Q: What does ωB97M-V//ωB97X-D3(BJ) give for the homogeneous gas reaction TaF<sub>5</sub> + SiH<sub>3</sub> → TaF<sub>4</sub> + SiH<sub>3</sub>F (abstraction route) (remark: this method missed its lab check on activation energies; strong spin-orbit coupling is left out)?
A: The activation enthalpy at 298 K (from separated reactants, doublet path) is 5.8 kJ/mol.

Q: What does PW6B95-D3(BJ)//ωB97X-D3(BJ) give for the oxidative addition reaction IrCl(CO)3 + HCl → IrHCl2(CO)3 in the gas phase (remark: the same calculation in ωB97M-V missed its lab check on activation energies)?
A: The activation enthalpy at 298 K (from separated reactants, singlet path) is 88.2 kJ/mol.

Q: What does r2SCAN-D4//PBE0-D3(BJ) give for the gas-phase reaction Ge(OtBu)2 → Ge(OH)(OtBu) + Me2C=CH2 (remark: not checked against measurements)?
A: The activation enthalpy at 298 K (one step) is 208.5 kJ/mol.

Q: What does PBE0-D3(BJ)//ωB97M-V give for the gas-phase reaction MoOBr4 + NH3 → MoOBr3(NH2) + HBr (remark: not checked against measurements; the saddle lies below the separated products; the barrier from the reactants' complex may be much higher)?
A: The activation enthalpy at 298 K (one step, from separated reactants) is 29.8 kJ/mol.

Q: What does ωB97M(2)//PBE0-D3(BJ) give for the gas-phase reaction TiCl3(OEt) → TiHCl3 + MeCHO (remark: not checked against measurements; the saddle lies below the separated products)?
A: The activation enthalpy at 298 K (one step) is 233.6 kJ/mol.

Q: What does CCSD(T)//ωB97X-D3(BJ) give for the gas-phase reaction HF + Si(NH2)4 → NH3 + SiF(NH2)3 (second reactant: a molecular model of an amino group; surface modeled: silicon nitride) (remark: not checked against measurements; part of the path wasn't followed, so the barrier may be higher)?
A: The activation enthalpy at 298 K (from separated reactants, singlet path) is 11.6 kJ/mol.

Q: What does PW6B95-D3(BJ)//ωB97X-D3(BJ) (ωB97X-V for some structures) give for the gas-phase oxidative addition Ru(PhEt) + NH3 → RuH(PhEt)(NH2) (PhEt: ethylbenzene) (remark: the same calculation in ωB97M-V missed its lab check on activation energies)?
A: The activation enthalpy at 298 K (from separated reactants, singlet path) is 20.2 kJ/mol.

Q: What does r2SCAN-D4//PBE0-D3(BJ) give for the gas-phase reaction Mn(EtCp)2 + NH3 → Mn(EtCp)(NH2) + EtCpH (remark: not checked against measurements; the functionals disagree widely; a ground state's spin is unsure; the products need a change of spin; the barrier from the reactants' complex may be much higher)?
A: The activation enthalpy at 298 K (one step, from separated reactants) is 155.6 kJ/mol.

Q: What does PBE0-D3(BJ) give for the gas-phase reaction Ga(OMe)3 → GaH(OMe)2 + HCHO (remark: not checked against measurements)?
A: The activation enthalpy at 298 K (one step) is 163.8 kJ/mol and the activation entropy at 298 K and 1 bar (one step) is -11 J/(mol K).

Q: What does CCSD(T)//ωB97X-D3(BJ) give for the abstraction RhCl3(g) + SiH3(g) → RhCl2(g) + SiH3Cl(g) (remark: the same calculation in ωB97M-V missed its lab check on activation energies; a ground state's spin is unsure; a large T1 diagnostic; its basis overbinds saddles with such heavy atoms, so the barrier is probably too low)?
A: The activation enthalpy at 298 K (from separated reactants, doublet path) is -232.1 kJ/mol.

Task: estimate the r2SCAN-D4//ωB97M-V result for the gas-phase reaction Ir(thd)(cod) + H2 → IrH(cod) + Hthd (cod: 1,5-cyclooctadiene, thd: 2,2,6,6-tetramethyl-3,5-heptanedionato) (remark: not checked against measurements; the saddle lies below the separated products; oxidative addition wasn't searched).
Answer: activation enthalpy at 298 K (one step, from separated reactants) 105.8 kJ/mol

Task: estimate the ωB97M(2)//PBE0-D3(BJ) result for the gas-phase reaction Pb(NEtMe)2 → Pb(NHMe)(NEtMe) + C2H4 (remark: not checked against measurements).
Answer: activation enthalpy at 298 K (one step) 250.0 kJ/mol

Task: estimate the PBE0-D3(BJ)//ωB97X-D3(BJ) result for the gas-phase reaction CoCp2 + Si(OH)4 → Co(OSi(OH)3)Cp + CpH (second reactant: a molecular model of a silanol, in a model with no Si-H; surface modeled: silica) (remark: not checked against measurements; the saddle lies below the separated products).
Answer: activation enthalpy at 298 K (from separated reactants, quartet path) 40.9 kJ/mol

Q: What does RPBE//PBE0-D3(BJ) give for the gas-phase reaction Al(CH3CH(CH2)CH3)Br2 → AlHBr2 + CH3C(CH2)CH3 (remark: the same calculation in ωB97M-V missed its lab check on main-group barriers)?
A: The activation enthalpy at 298 K (one step) is 106.6 kJ/mol.

Task: estimate the r2SCAN-D4//PBE0-D3(BJ) result for the gas-phase reaction TiI4 + SiH4 → TiHI3 + SiH3I (remark: not checked against measurements; the saddle lies below the separated products).
Answer: activation enthalpy at 298 K (one step, from separated reactants) 109.0 kJ/mol

Task: estimate the ωB97M-V//PBE0-D3(BJ) result for the gas-phase reaction SiCl3(NHiPr) → SiCl3(NH2) + propene (remark: not checked against measurements).
Answer: activation enthalpy at 298 K (one step) 295.0 kJ/mol, Gibbs energy of activation at 298 K and 1 bar (one step) 294 kJ/mol, Gibbs energy of activation at 500 K and 1 bar (one step) 294 kJ/mol and Gibbs energy of activation at 700 K and 1 bar (one step) 293 kJ/mol